Sc$_{2}$STe$_{2}$ in R-3m was studied in HSE06, where its theoretical smallest direct gap equals 1.538 eV.

MoGeO$_{4}$ in P-42$_{1}$m was studied in vdW-DF-cx, where its near-Fermi-level density of states (DOS, window half-width ≈ 0.4 eV) equals 0.367 states/eV per atom, its electron spin polarization in an energy window around E$_{F}$ equals 12.68 % and its maximum atom-resolved spin moment equals 1.202 μ_B.

CdAuF$_{5}$ in P-1 was studied in MVS (remark: doubtful), where its hole effective mass (harmonic mean over directions) equals 2.028 m_0.

O3-NaTiO$_{2}$ was studied in PBEsol, where its near-Fermi-level density of states (DOS, window half-width ≈ 0.2 eV) equals 0.491 states/eV per atom and its avg. Fermi velocity v$_{F}$ equals 3.189 10⁵ m/s.